DFT results

TiC (No. 194)
functional: PBEsol
D(E) averaged from about 0.4 eV below to about 0.4 eV above EF: 0.254 states/eV per atom

Ge₃Si₂C (No. 156), aluminum dopant on a silicon site (Al_{Si}) (site 1 of 2), 1-in-18 replacement
functional: HSE06
D(E) averaged from about 0.4 eV below to about 0.4 eV above EF: 0.052 states/eV per atom

GaInMg₂Ba (No. 107), neutral barium-on-magnesium antisite (Ba_{Mg}), simulation box of 25 atoms
functional: HSEsol
D(E) averaged from about 0.4 eV below to about 0.4 eV above EF: 0.427 states/eV per atom

Pd₉NbHf₂ (No. 123)
functional: r2SCAN+rVV10
D(E) averaged from about 0.4 eV below to about 0.4 eV above EF: 0.713 states/eV per atom